{"compound": "HfMn2Ga5", "space_group": "I4/mmm", "system": "spins alternating (100) planes", "method": "DFT-r2SCAN", "electronic density of states near the Fermi level (within about 0.4 eV) [states/eV per atom]": 0.518, "maximum atom-resolved spin moment [μ_B]": 3.539, "E − EFM (FM-initialized reference) [meV per Mn atom]": 218.4}
{"compound": "CaTiH5", "space_group": "Imma", "method": "DFT-r2SCAN", "electronic density of states near the Fermi level (within about 0.4 eV) [states/eV per atom]": 0.136, "degree of spin polarisation around EF [%]": 75.78, "maximum atom-resolved spin moment [μ_B]": 0.564}